DFT results

Calculations on the elementary step MoO₂Cl* + * → MoOCl* + O* on tetragonal MoSi₂(112) with Si termination with rev-vdW-DF2 (remark: this method missed its lab check; the surface itself rearranges; the saddle has no imaginary mode on a rigid slab) yield a transition-state energy relative to the adsorbed reactant of 0.87 eV.